In2SiF6 [P-3m1] | r²SCAN with spin–orbit coupling | magnitude of the valence-band spin splitting: 0.00 meV | spin-splitting coefficient αVB: 0.00 eV Å | conduction-band spin splitting: 0.00 meV | coefficient α of the linear-in-k spin splitting in the conduction band: 0.00 eV Å
MgLuRbSe₃ [No. 63] | r²SCAN with spin–orbit coupling | magnitude of the valence-band spin splitting: 0.00 meV | spin-splitting coefficient αVB: 0.00 eV Å | conduction-band spin splitting: 0.00 meV | coefficient α of the linear-in-k spin splitting in the conduction band: 0.00 eV Å
C₁₁H₈Br₂N₄ [No. 9] | r²SCAN with spin–orbit coupling | magnitude of the valence-band spin splitting: 0.00 meV | conduction-band spin splitting: 0.00 meV
BiBr₃ [No. 12] | r²SCAN with spin–orbit coupling | magnitude of the valence-band spin splitting: 0.00 meV | spin-splitting coefficient αVB: 0.00 eV Å | conduction-band spin splitting: 0.00 meV | coefficient α of the linear-in-k spin splitting in the conduction band: 0.00 eV Å
osarsite (OsAsS) [No. 14] | r²SCAN with spin–orbit coupling | magnitude of the valence-band spin splitting: 0.00 meV | spin-splitting coefficient αVB: 0.00 eV Å | conduction-band spin splitting: 0.00 meV | coefficient α of the linear-in-k spin splitting in the conduction band: 0.00 eV Å
K2PbBeBr6 [R3] | r²SCAN with spin–orbit coupling | magnitude of the valence-band spin splitting: 30 meV | spin-splitting coefficient αVB: 0.13 eV Å | conduction-band spin splitting: 24 meV | coefficient α of the linear-in-k spin splitting in the conduction band: 0.19 eV Å
Y3InS6 [Cmc21] | r²SCAN with spin–orbit coupling | magnitude of the valence-band spin splitting: 0.00 meV | conduction-band spin splitting: 5 meV
FrTlF3 [Fm-3m] | r²SCAN with spin–orbit coupling | magnitude of the valence-band spin splitting: 0.00 meV | spin-splitting coefficient αVB: 0.00 eV Å | conduction-band spin splitting: 0.00 meV | coefficient α of the linear-in-k spin splitting in the conduction band: 0.00 eV Å
PdNaKCl₆ [No. 149] | r²SCAN with spin–orbit coupling | magnitude of the valence-band spin splitting: 27 meV | conduction-band spin splitting: 5 meV
C₁₀H₁₄F₃NO₃S [No. 4] | r²SCAN with spin–orbit coupling | magnitude of the valence-band spin splitting: 0.00 meV | conduction-band spin splitting: 0.00 meV
Ba3PoO6 [P21/c] | r²SCAN with spin–orbit coupling | magnitude of the valence-band spin splitting: 0.00 meV | spin-splitting coefficient αVB: 0.00 eV Å | conduction-band spin splitting: 0.00 meV | coefficient α of the linear-in-k spin splitting in the conduction band: 0.00 eV Å
Bi₄Sb₂S₉ [No. 15] | r²SCAN with spin–orbit coupling | magnitude of the valence-band spin splitting: 0.00 meV | spin-splitting coefficient αVB: 0.00 eV Å | conduction-band spin splitting: 0.00 meV | coefficient α of the linear-in-k spin splitting in the conduction band: 0.00 eV Å
3R-In₂ZnS₄ | r²SCAN with spin–orbit coupling | magnitude of the valence-band spin splitting: 0.00 meV | conduction-band spin splitting: 0.00 meV
BiBa₃KO₆ [No. 167] | r²SCAN with spin–orbit coupling | magnitude of the valence-band spin splitting: 0.00 meV | spin-splitting coefficient αVB: 0.00 eV Å | conduction-band spin splitting: 0.00 meV | coefficient α of the linear-in-k spin splitting in the conduction band: 0.00 eV Å
C₁₁H₁₆Cl₂N₂OPdS [No. 2] | r²SCAN with spin–orbit coupling | magnitude of the valence-band spin splitting: 0.00 meV | spin-splitting coefficient αVB: 0.00 eV Å | conduction-band spin splitting: 0.00 meV | coefficient α of the linear-in-k spin splitting in the conduction band: 0.00 eV Å
BiSO₄F [No. 12] | r²SCAN with spin–orbit coupling | magnitude of the valence-band spin splitting: 0.00 meV | spin-splitting coefficient αVB: 0.00 eV Å | conduction-band spin splitting: 0.00 meV | coefficient α of the linear-in-k spin splitting in the conduction band: 0.00 eV Å
Ca₃S₂Cl₂ [No. 12] | r²SCAN with spin–orbit coupling | magnitude of the valence-band spin splitting: 0.00 meV | spin-splitting coefficient αVB: 0.00 eV Å | conduction-band spin splitting: 0.00 meV | coefficient α of the linear-in-k spin splitting in the conduction band: 0.00 eV Å
InZnNaCl₄ [No. 11] | r²SCAN with spin–orbit coupling | magnitude of the valence-band spin splitting: 0.00 meV | spin-splitting coefficient αVB: 0.00 eV Å | conduction-band spin splitting: 0.00 meV | coefficient α of the linear-in-k spin splitting in the conduction band: 0.00 eV Å
RuAl3 [P42/mnm] | r²SCAN with spin–orbit coupling | magnitude of the valence-band spin splitting: 0.00 meV | spin-splitting coefficient αVB: 0.00 eV Å | conduction-band spin splitting: 0.00 meV | coefficient α of the linear-in-k spin splitting in the conduction band: 0.00 eV Å
SnLa₂S₅ [No. 55] | r²SCAN with spin–orbit coupling | magnitude of the valence-band spin splitting: 0.00 meV | spin-splitting coefficient αVB: 0.00 eV Å | conduction-band spin splitting: 0.00 meV | coefficient α of the linear-in-k spin splitting in the conduction band: 0.00 eV Å
Ba₂OSe [No. 31] | r²SCAN with spin–orbit coupling | magnitude of the valence-band spin splitting: 0.00 meV | conduction-band spin splitting: 0.00 meV
YHIBr [No. 160] | r²SCAN with spin–orbit coupling | magnitude of the valence-band spin splitting: 190 meV | conduction-band spin splitting: 20 meV
Na₂RbBS₃ [No. 59] | r²SCAN with spin–orbit coupling | magnitude of the valence-band spin splitting: 0.00 meV | spin-splitting coefficient αVB: 0.00 eV Å | conduction-band spin splitting: 0.00 meV | coefficient α of the linear-in-k spin splitting in the conduction band: 0.00 eV Å
Ce₂LiRb₃S₆ [No. 12] | r²SCAN with spin–orbit coupling | magnitude of the valence-band spin splitting: 0.00 meV | spin-splitting coefficient αVB: 0.00 eV Å | conduction-band spin splitting: 0.00 meV | coefficient α of the linear-in-k spin splitting in the conduction band: 0.00 eV Å
Ga₂S₃ [No. 12] | r²SCAN with spin–orbit coupling | magnitude of the valence-band spin splitting: 0.00 meV | spin-splitting coefficient αVB: 0.00 eV Å | conduction-band spin splitting: 0.00 meV | coefficient α of the linear-in-k spin splitting in the conduction band: 0.00 eV Å
C₁₃H₉ClN₂O₂S [No. 2] | r²SCAN with spin–orbit coupling | magnitude of the valence-band spin splitting: 0.00 meV | spin-splitting coefficient αVB: 0.00 eV Å | conduction-band spin splitting: 0.00 meV | coefficient α of the linear-in-k spin splitting in the conduction band: 0.00 eV Å
ScPSe3S [P-1] | r²SCAN with spin–orbit coupling | magnitude of the valence-band spin splitting: 0.00 meV | spin-splitting coefficient αVB: 0.00 eV Å | conduction-band spin splitting: 0.00 meV | coefficient α of the linear-in-k spin splitting in the conduction band: 0.00 eV Å
LaAuSnTe3 [Cmcm] | r²SCAN with spin–orbit coupling | magnitude of the valence-band spin splitting: 0.00 meV | spin-splitting coefficient αVB: 0.00 eV Å | conduction-band spin splitting: 0.00 meV | coefficient α of the linear-in-k spin splitting in the conduction band: 0.00 eV Å
GaLaBr₄ [No. 12] | r²SCAN with spin–orbit coupling | magnitude of the valence-band spin splitting: 0.00 meV | spin-splitting coefficient αVB: 0.00 eV Å | conduction-band spin splitting: 0.00 meV | coefficient α of the linear-in-k spin splitting in the conduction band: 0.00 eV Å
C₇H₁₂O₂ [No. 4] | r²SCAN with spin–orbit coupling | magnitude of the valence-band spin splitting: 0.00 meV | conduction-band spin splitting: 1 meV
C9H11Br2NO5 [P-1] | r²SCAN with spin–orbit coupling | magnitude of the valence-band spin splitting: 0.00 meV | spin-splitting coefficient αVB: 0.00 eV Å | conduction-band spin splitting: 0.00 meV | coefficient α of the linear-in-k spin splitting in the conduction band: 0.00 eV Å
SnCdAg₂SeS₃ [No. 8] | r²SCAN with spin–orbit coupling | magnitude of the valence-band spin splitting: 3 meV | spin-splitting coefficient αVB: 0.11 eV Å | conduction-band spin splitting: 3 meV | coefficient α of the linear-in-k spin splitting in the conduction band: 0.33 eV Å